{"compound": "tetragonal Cs2SeCl2Br4", "space_group": "#139", "method": "r²SCAN", "average electron effective mass [mₑ]": 0.51}
{"compound": "monoclinic TaPCl", "space_group": "#8", "system": "under biaxial strain of +2% in the (001) plane, other dimensions fixed", "method": "rev-vdW-DF2", "calculated band gap [eV]": 0.00}
{"compound": "rhombohedral Pb3Cd2Se5", "space_group": "#166", "method": "HSE", "V/N [Å³ per atom]": 26.6}
{"compound": "trigonal ScSnIO6", "space_group": "#149", "method": "MACE-MPA-0 (machine-learned potential)", "elastic tensor component C44 [GPa]": 78.95, "νH": 0.311, "speed of sound (longitudinal, polycrystalline) [km s⁻¹]": 6.416, "S-wave velocity of the polycrystalline material [km s⁻¹]": 3.360, "θD^el [K]": 479.1}
{"compound": "Y6In2O", "space_group": "Fm-3m", "method": "LAK", "density of states N(E) averaged over approximately EF ± 0.2 eV [states/eV per atom]": 1.017}
{"compound": "tetragonal Ag5FCl4", "space_group": "#139", "method": "WC", "V/N [Å³ per atom]": 20.2}
{"compound": "triclinic As3SeS2Cl3", "space_group": "#1", "system": "40% unlike-species pairs, P1 ordering", "method": "DFT-LDA", "remark": "doubtful: it includes the strain energy of another functional's geometry", "E_form [eV per atom]": -0.55}
{"compound": "rhombohedral ZnAs2Te", "space_group": "#160", "system": "(0001)-plane biaxial strain: +1%", "method": "HSE06+D3", "strain perpendicular to the (0001) plane [%]": -0.621}